Simulation summary

crystal	symmetry	system	method	remark	initial-state Si 2p BE shift vs. pristine bulk (one atom, 3.7 Å from defect center) [eV]	initial-state Si 2p BE shift vs. pristine bulk (one atom, 4.1 Å from defect center) [eV]	initial-state Si 2p BE shift vs. pristine bulk (one atom, 4.9 Å from defect center) [eV]
4H-SiC	P6_3mc, No. 186	complex formed by fluorine incorporated on the carbon sublattice and a silicon-on-carbon antisite (FC–SiC), 4H polytype, charge +1, on the C site with 4 Si at 1.89 Å	r2SCAN meta-GGA	such values missed their lab check; the frozen core may make Si's shifts 10 to 20% too large	-0.20	0.47	0.57